PbS [P63/mmc]
functional: DFT (r2SCAN)
Voigt–Reuss–Hill shear modulus: 28.38 GPa
Young's modulus (Voigt–Reuss–Hill average): 73.32 GPa
E − E_rocksalt: 66.00 meV per atom
Poisson's ratio (Voigt–Reuss–Hill average): 0.292
speed of sound (longitudinal, polycrystalline): 3.606 km/s
measured: PbS (Fm-3m): Poisson's ratio 0.28 (300 K, ultrasonic pulse-echo); PbS (NaCl type, Fm-3m): longitudinal speed of sound 3460 m/s; PbS (cubic, Fm-3m): shear modulus 33 GPa (polycrystal, 293 K, isotropic average from single-crystal data); PbS (rock salt, Fm-3m): Young's modulus 70.2 GPa (ultrasonic sound velocity)

CdHgSeTe [I-4m2, tetragonal]
functional: Stillinger-Weber (force field)
Voigt–Reuss–Hill shear modulus: 19.69 GPa
Young's modulus (Voigt–Reuss–Hill average): 51.78 GPa
stiffness matrix element C11: 75.51 GPa
stiffness matrix element C12: 28.07 GPa
stiffness matrix element C13: 36.42 GPa
stiffness matrix element C33: 66.81 GPa